Crystal	Symmetry	System	Theory	Remark	Result
AlBN2	Pm	neutral Al vacancy, 32-atom cell	DFT-PBEsol	-	net spin moment of the cell 1 μB; largest spin moment on one atom 0.191 μB
TiVTe4 (titanium vanadium telluride)	-	Sb incorporated on the Te sublattice (next to 1 Ti and 2 V) in a sheet, 1 in 24	DFT (r2SCAN)	doubtful	net spin moment of the cell 9.39 μB